Calculated properties

| Formula | Space group | System | Functional | Strain perpendicular to the (0001) plane [%] |
|---|---|---|---|---|
| Li16Ta2N8O | No. 148 | -0.75% (0001) biaxial strain | PBE | 0.666 |
| Ta6NbC7 | R-3m | -1% biaxial strain in the (0001) plane | PBEsol | 0.729 |
| magnesium silicon arsenide | No. 166 | +3% (0001) biaxial strain | PBEsol | -2.445 |
| Ti2CN | No. 166 | +3% (0001) biaxial strain | PBEsol | -1.653 |